DFT results

Q: What does DFT (PBEsol) give for B5SbAs4 (R3m)?
A: The unit-cell parameter a is 3.447 Å and the lattice constant c is 42.25 Å.